Calculated properties

Compound & Symmetry & Case & Method & Valence band maximum below the vacuum level [eV] \\
\hline
HfS3 & Cmcm & (130) surface, ending in S over S and HfS, from the bulk band edges & r²SCAN+rVV10 & 5.89 \\
CaLa2MoO6(001) surface & P21/c, no. 14 & O termination above 2 La, from the bulk band edges & HSE06 & 2.56 \\
Ba2SrIrO6(001) surface & C2/m, no. 12 & a half layer of Sr termination above O, from the bulk band edges & r2SCAN & 2.33 \\
orthorhombic CaSiN2(001) surface & - & N termination above CaSi, N, N, CaSi, N, N and CaSi, from the bulk band edges & HSE06 & 5.15 \\